W2MoGe2Si4 (space group I4mm) was studied in rMS-RPBEl (remark: doubtful: it includes the strain energy of another functional's geometry), where its energy of formation equals -0.3 eV per atom. Ir3Rh3Pt (space group R-3) was studied in DFT-PBEsol, where its energy of formation equals 0.0 eV per atom. Ba2SrSb2 (space group P-3m1) was studied in DFT-HSE06 (remark: doubtful: it includes the strain energy of another functional's geometry), where its energy of formation equals -1.2 eV per atom. Within BLYP, NbIr3 (space group Pm-3m) (remark: doubtful: it includes the strain energy of another functional's geometry) is found to have an energy of formation of -0.6 eV per atom. Within DFT-HSE06, Ba3SrMg2S4Br4 (space group Amm2) is found to have an energy of formation of -2.1 eV per atom. Within DFT-r2SCAN, Ba4Sr8Mg3In (space group I4mm) is found to have an energy of formation of -0.1 eV per atom. Co5Pd2 (space group C2/m) was studied in r2SCAN-L (remark: doubtful: it includes the strain energy of another functional's geometry), where its energy of formation equals 0.1 eV per atom. VSn2S5Se (space group Cm) was studied in r2SCAN+D3(BJ) (remark: doubtful: it includes the strain energy of another functional's geometry), where its energy of formation equals -0.6 eV per atom.